Within r²SCAN, Lu3NiGa2In2Ge (Amm2) is found to have an avg. distance from In to its 12 NNs of 3.028 Å.